First-principles data

crystal & symmetry & case & theory & remark & substitution energy E_sub [eV] \\
\hline
clausthalite (lead monoselenide) & - & Br substituting for Se, substitution level 1/16 & r2SCAN+rVV10+SOC & doubtful: it includes the strain energy of another functional's geometry & -0.29 \\
Al7Cu2Sc3 & C2/m & Sn substituting for Al (6-fold site), substitution level 1/21 & PBEsol & - & 0.51 \\
K2LiSb & Cmcm & Zn substituting for Li, substitution level 1/8 & SevenNet-l3i5 (machine-learned potential) & - & 0.19 \\
δ-tungsten monocarbide & - & Ti substituting for W, substitution level 1/18 & PBEsol & - & 0.23 \\
L21 Co2FeGa & - & Al substituting for Ga, substitution level 1/8 & r2SCAN & - & -0.56 \\
cubic boron monoarsenide & - & Ga substituting for B, substitution level 1/16 & PET-OMat-S (machine-learned potential) & - & 0.73 \\
KICl2 & P63/mmc & Ba substituting for K, 1 in 8 & SCAN+rVV10 & doubtful: it includes the strain energy of another functional's geometry & -1.34 \\
Ti2Sn3S6Se4 & P3m1 & Bi substituting for Se (site 1 of 4), 1 in 12 & MS0 & doubtful: it includes the strain energy of another functional's geometry & 1.65 \\
CsTe3YZn & Cmcm & Bi substituting for Te (6-fold site), substitution level 1/18 & BEEF-vdW & doubtful: it includes the strain energy of another functional's geometry & 2.23 \\
W2Rh9Ga & P4/mmm & Zr substituting for W, 1 in 8 & PET-MAD-S 1.6 (machine-learned potential) & - & -2.07 \\
Mo8P5 & Pm & Sb substituting for P (site 3 of 5), 1 in 10 & r2SCAN & - & 2.86 \\
alpha-cadmium diphosphide & - & Al substituting for Cd, substitution level 1/8 & r2SCAN+D4 & - & 0.49 \\
AlCsTe2 & C2 & I substituting for Te (4-fold site), substitution level 1/16 & PBEsol & - & 0.57 \\
MoN3Sr & P1 & Ge substituting for N (site 4 of 6), substitution level 1/18 & PET-OMat-S (machine-learned potential) & - & 4.02 \\
Ca2InZn3 & Cm & Hg substituting for In, substitution level 1/4 & LDA & doubtful: it includes the strain energy of another functional's geometry & -0.19 \\
MoSi2-type Ti2Pd & I4/mmm & Pt substituting for Pd, 1 in 9 & PBEsol & - & -0.82 \\